According to GGA-PBEsol, CuInGa₄S₈ (space group P4̄2m) (remark: without LO-TO splitting) has a highest zone-center phonon of 377 cm-1.
According to rVV10, CdGe₂SeTe₂ (space group P3m1) (remark: without LO-TO splitting) has a highest zone-center phonon of 165 cm-1.
At the GGA-PBEsol level, CaZnAg4 (space group F-43m) (remark: without LO-TO splitting) shows a highest zone-center phonon of 251 cm-1.
At the r²SCAN level, MgScCuSn (space group F4̄3m) (remark: without LO-TO splitting) shows a highest zone-center phonon of 228 cm-1.
According to GGA-PBEsol, ZnSnO₃ (space group R32) (remark: without LO-TO splitting) has a highest zone-center phonon of 644 cm-1.
At the PET-MAD-S 1.6+D3(BJ) (machine-learned potential) level, HfRuI₆ (space group P3̄1m) (+1.5% biaxial strain in the (0001) plane, other dimensions held) (remark: without LO-TO splitting) shows a highest zone-center phonon of 195 cm-1.
According to GGA-PBEsol, CaLaZn₄ (space group Imm2) (remark: without LO-TO splitting) has a highest zone-center phonon of 185 cm-1.
At the r²SCAN level, ordered Mg₀.₂Zn₀.₈S₀.₈Te₀.₂ (space group R3m) (remark: without LO-TO splitting) shows a highest zone-center phonon of 380 cm-1.